First-principles data

compound & space group & case & functional & formation energy [eV] \\
\hline
Re1 Ru1 & #166 & neutral Ru$_{\mathrm{Re}}$ center, 32-site supercell, μ_Re at the Re-rich limit & PBEsol & -0.02 \\